## interstitial H in amorphous InGaZnO4 of low density (5.24 g/cm³), 168-atom sample no. 2
DFT (r2SCAN) results
remark: a learned potential made the glass; not checked against measurements
mean O-site energy relative to the most stable form identified, over all O sites, +1 charge state: 0.70 eV
SD of the energy over all O sites, q = +1: 0.34 eV

## vacant O site in amorphous In–Ga–Zn oxide (In:Ga:Zn = 3:1:2), simulation cell of 168 atoms, sample ID 7
DFT (r2SCAN) results
remark: a learned potential made the glass; not checked against measurements
mean energy over all O sites relative to the most stable form found, charge +2, each only locally relaxed: 1.62 eV
std. dev. of the energy over all O sites, charge +2, locally relaxed structures: 0.60 eV

## H_i in a-Ga-Zn-O (Ga:Zn = 2:1), simulation cell of 168 atoms, sample ID 2
DFT (r2SCAN) results
remark: a learned potential made the glass; not checked against measurements
mean O-site energy relative to the most stable form identified, over all O sites, +1 charge state: 1.03 eV
SD of the energy over all O sites, q = +1: 0.47 eV